First-principles data

Formula	Space group	Case	Theory	Result
cubic PtAl₂ (platinum dialuminide)	Fm3̄m, #225	fluorite structure, equibiaxial tensile strain in the (110) plane, relaxed along the plane normal	PBEsol	average in-plane true stress at 0.8% biaxial strain 1.42 GPa; average in-plane true stress at 2% biaxial strain 3.00 GPa; average in-plane true stress at 3% biaxial strain 3.90 GPa
cubic RuSi (ruthenium monosilicide)	Pm3̄m, #221	under equibiaxial tensile strain in the (111) plane, relaxed along the normal	PBEsol	average in-plane true stress at 0.8% biaxial strain 2.59 GPa; average in-plane true stress at 2% biaxial strain 6.66 GPa; average in-plane true stress at 4% biaxial strain 13.4 GPa